Task: estimate the r2SCAN+U result for monoclinic Ag<sub>2</sub>MnPdF<sub>6</sub> (No. 14).
Answer: largest atomic moment 4.15 μB, magnetisation 0.26 T and lead of parallel spins over the best other order 38 meV per magnetic atom

Task: estimate the DFT (PBE) result for rhombohedral Co<sub>2</sub>Rh<sub>4</sub>ZnGa (No. 166).
Answer: largest atomic moment 2.11 μB, magnetisation 0.72 T, size of the spin polarisation at Fermi level 84 % and lead of parallel spins over the best other order 34 meV per magnetic atom

Task: estimate the r2SCAN meta-GGA result for monoclinic Tl<sub>4</sub>Cu<sub>2</sub>Fe<sub>4</sub>O<sub>9</sub> (No. 8).
Answer: largest atomic moment 3.51 μB, magnetisation 0.00 T and lead of parallel spins over the best other order -384 meV per magnetic atom

Q: What does r2SCAN meta-GGA give for cubic Y<sub>3</sub>Sn (No. 221)?
A: The largest atomic moment is 0.54 μB, the magnetisation is 0.25 T, the size of the spin polarisation at Fermi level is 40 % and the lead of parallel spins over the best other order is 29 meV per magnetic atom.

Task: estimate the DFT (PBE) result for tetragonal K<sub>2</sub>NiCoF<sub>6</sub> (No. 123).
Answer: largest atomic moment 2.48 μB, magnetisation 0.00 T and lead of parallel spins over the best other order -139 meV per magnetic atom

Q: What does r2SCAN meta-GGA give for PuCrH9 (P-6m2)?
A: The largest atomic moment is 4.39 μB, the magnetisation is 0.00 T and the lead of parallel spins over the best other order is -31 meV per magnetic atom.

Q: What does r2SCAN+U give for tetragonal BaCrSi<sub>2</sub>O<sub>6</sub> (No. 139)?
A: The largest atomic moment is 2.88 μB, the magnetisation is 0.00 T and the lead of parallel spins over the best other order is -186.9 meV per magnetic atom.

Task: estimate the r2SCAN+U result for BiMnO3 (Pnma).
Answer: largest atomic moment 3.41 μB, magnetisation 0.77 T and lead of parallel spins over the best other order 12 meV per magnetic atom
Experiment gives BiMnO3 (monoclinic perovskite, C2) an ordered moment of 3.2 μB (for Mn, 20 K, neutron powder diffraction). Experiment gives BiMnO3 (monoclinic perovskite, C2/c) a saturation moment per atom of 0.72 μB.